ErPdAs (F-43m), on the lattice of ErPdSb by MS-B86bl => net magnetic moment 1.0 μB/atom
Co3AgAl3 (I4mm), on the lattice of Co3AgCu3 by PBEsol => net magnetic moment 0.5 μB/atom
Ba2UMnS6 (Fm-3m), +1.5% uniaxial strain along [110], other dimensions held by r2SCAN => net magnetic moment 0.5 μB/atom
CrIr2Sn (Fm-3m) by PBEsol => net magnetic moment 1.0 μB/atom
MgV2O5 (Cmcm), +1.2% uniaxial strain along [001] by vdW-DF-cx => net magnetic moment 0.2 μB/atom
MnFe14Al (Cmmm), +0.5% uniaxial strain along [001] by r2SCAN => net magnetic moment 2.3 μB/atom
Mn2Fe5Al (I4/mmm) by HSE06 (remark: doubtful: the cell isn't fully relaxed) => net magnetic moment 2.7 μB/atom
Y3FeAl5 (P-62m) by HISS (remark: not the ground state) => net magnetic moment 0.3 μB/atom
Ba2SrFeO6 (Fm-3m) by MS-PBEl => net magnetic moment 0.4 μB/atom
Mn2IrO4 (Imma), Imma order with 46% unlike pairs by v2-sregTM (remark: not the ground state) => net magnetic moment 1.3 μB/atom
YCrRh6 (P4/mmm), on the lattice of YCrPt6 by N12 => net magnetic moment 0.0 μB/atom
Pb2NiO3F (P4/nmm) by HSE06 => net magnetic moment 0.2 μB/atom
MnCoBi3 (Cmmm), +1.8% shear strain between [001] and [010] by r2SCAN => net magnetic moment 0.9 μB/atom
K2NiCl5 (I4mm), on the lattice of Rb2NiCl5 by r²SCAN+SOC => net magnetic moment 0.1 μB/atom
CoPdNi6 (P-6m2) by r2SCAN => net magnetic moment 0.8 μB/atom
MnCo5Sb (P4/mmm) by HSE06 => net magnetic moment 1.8 μB/atom
CmPt2 (Fd-3m), at 12 GPa by PBEsol => net magnetic moment 2.3 μB/atom
MnAl6Sn2 (P-62m) by r²SCAN+rVV10 => net magnetic moment 0.1 μB/atom
ScFeC2 (Amm2) by r2SCAN => net magnetic moment 0.4 μB/atom
CdMn3Se2Te2 (R3m) by HISS (remark: not the ground state) => net magnetic moment 1.9 μB/atom
SrCrSi4O10 (P4/ncc) by r2SCAN => net magnetic moment 0.2 μB/atom
BaCrF6 (R-3m), spins alternating (0001) planes by SOGGA => net magnetic moment 0.0 μB/atom
Mg4MnCd3S4Te4 (Cm) by LAK => net magnetic moment 0.3 μB/atom
VSTe (P2/m) by r²SCAN+SOC => net magnetic moment 0.3 μB/atom
KRbNaHoF6 (P4/nmm) by PBEsol+SOC => net magnetic moment 0.4 μB/atom
YCrPt6 (P4/mmm) by r2SCAN => net magnetic moment 0.4 μB/atom
Fe3PtSi4 (R3) by r2SCAN => net magnetic moment 0.3 μB/atom
Fe2S3 (C2/m) by BLYP (remark: doubtful: the result may owe much to the strain of another method's geometry) => net magnetic moment 0.5 μB/atom
RuMn2Al3 (P4/mmm) by optPBE-vdW => net magnetic moment 0.7 μB/atom
CoPd (Pmma), +3% biaxial strain in the (001) plane, other dimensions held by LDA => net magnetic moment 1.1 μB/atom; vs experimental value: unstrained CoPd (phase not stated): saturation moment per atom 1.16 μB
V3PO7 (R3m), spins parallel by LDA+U => net magnetic moment 0.5 μB/atom
CsCl-type CoSi (Pm-3m), spins alternating (001) planes by PBEsol => net magnetic moment 0.0 μB/atom